* gas-phase dissociative ionization e⁻ + Y(tBu)Cl2 → YCl2⁺ + tBu + 2 e⁻: PBE0-D3(BJ)//ωB97X-D3(BJ) (remark: not checked against measurements) thermodynamic threshold energy at 0 K 8.97 eV
* freestanding (100)-oriented cubic fluorite CeO2 (Fm-3m) film 3 cation layers thick, bare: HSE06 on r2SCAN+rVV10 geometries (remark: not checked against measurements; the k-mesh can miss a band edge) mean electron affinity χ of the two faces, referenced to the bulk conduction band minimum 4.68 eV